First-principles data

InAu₂Mg₃(101) (P4/mmm), 9.5 Å film / HSE06 / calculated Eg 0.00 eV
SrCuCrS3 (P21/m) / PBEsol+DMFT / highest long-lived on-site d-electron moment in the paramagnetic (PM) phase 3.132 Bohr magnetons / largest instantaneous d-electron local moment 3.329 Bohr magnetons
Au₃Mg₂Ca₃ (P6₃/mcm), neutral gold-site vacancy, 32-atom cell / PBEsol / electronic DOS in a window of about ±0.4 eV centered on the Fermi energy 0.562 states/eV per atom
Ta₄SrO₁₁ (P6₃22), tantalum-site yttrium (site 1 of 2), 1 in 8 / TASK / cell spin magnetic moment 2.022 Bohr magnetons / max. atomic spin moment ms 0.600 Bohr magnetons
MgFe4Sn6 (I-42m), (001) surface, 9.5 Å film / PBEsol+DMFT / highest long-lived on-site d-electron moment in the paramagnetic (PM) phase 2.011 Bohr magnetons / largest instantaneous d-electron local moment 2.410 Bohr magnetons
ordered GaTe₀.₃₇₅Se₀.₃₇₅S₀.₂₅ (Cm), gallium-site cadmium (site 4 of 8), 1 in 16 / HSE06+D3(BJ) / calculated maximum gap around the Fermi energy 1.074 eV / calculated occupied-unoccupied gap 0.000 eV
ordered Hg₀.₈Zn₀.₂Se₀.₂Te₀.₈ (I4̄), neutral tellurium-site vacancy, 30-atom cell / HSE12s / calculated maximum gap around the Fermi energy 1.103 eV / calculated occupied-unoccupied gap 1.103 eV
Ga₂Mg₅Ba(010) (Immm), 12.2 Å film / r²SCAN / calculated Eg 0.00 eV
In₂Se(001) (Cmcm), 15.0 Å film / LDA / work function 4.45 eV
BiLi₉Sb₂(001) (Immm), 13.9 Å film / GW (G0W0 from r²SCAN) / calculated Eg 1.73 eV
AlScY₂O₆(112̄0) (R3̄), 8.2 Å film / PBEsol / CBM depth below vacuum 2.40 eV
FeNb₂Ta₃(010) (Cmmm), 13.5 Å film / HSEsol / electronic DOS in a window of about ±0.2 eV centered on the Fermi energy 0.985 states/eV per atom / spin polarization near the Fermi level -0.98 % / max. atomic spin moment ms 2.943 Bohr magnetons